DFT (PBEsol) run on ordered In3Ga0.5Al1.5BSb6 in P1, triclinic finished: mean distance from B to its 4 nearest neighbours = 2.380 Å
DFT (PBEsol) run on BGaN4Zn3 in Cc, monoclinic finished: mean distance from B to its 4 nearest neighbours = 1.643 Å
r2SCAN meta-GGA run on Al7BSb4As4 in Pm finished: mean distance from B to its 4 nearest neighbours = 2.290 Å, mean distance from Al to its 4 nearest neighbours = 2.571 Å
DFT (PBEsol) run on Al2BN3 in Cmc21, orthorhombic finished: mean distance from B to its 4 nearest neighbours = 1.604 Å